Compound & Case & Method & Remark & Change in ideal work of separation per segregant atom, Rice-Wang thermodynamic model, segregant at its most favourable site on either fracture surface (negative if embrittling) [eV] \\
\hline
Co impurity at the Sigma 11 (113) symmetric tilt boundary about [1$\bar{1}$0] in fcc Rh & solute concentration at the boundary of 1 atom/0.84 nm² & DFT-PBEsol & only its sign in r2SCAN was checked against measurements & -0.07 \\
Ag substituting for Al at the Σ5 (310)[001] symmetric tilt grain boundary in CsCl-type RuAl & one solute atom per 0.84 nm² & DFT-PBEsol & not checked against measurements & 0.01 \\